First-principles data

At the r2SCAN level, vacancy-ordered double perovskite Cl₆Cs₂W (along: 1 1 0) shows a theoretical tensile strength of 1.37 GPa and a strain at ultimate tensile strength (UTS) of 24 %.